First-principles data

| Crystal | Space group | Case | Theory | Remark | Result |
|---|---|---|---|---|---|
| HfPtS4 | P-3m1 | +1% biaxial strain in the (0001) plane | SevenNet-0+D3(BJ) (machine-learned potential) | - | energy relative to the unstrained cell 1.818 meV/atom; mean in-plane stress, positive in tension 1.493 GPa |
| tetragonal Cu3Ga2Al | P4/mmm | - | MACE-MPA-0 (machine-learned potential) | - | volume 13.9 Å³/atom |
| monoclinic Cs3LaY2S6 | Cm | - | PBEsol | without LO-TO splitting | highest zone-center phonon 258 cm-1 |
| In4Sb3P | Cm | -1% uniaxial strain along [001] | r2SCAN | - | volume 32.6 Å³/atom |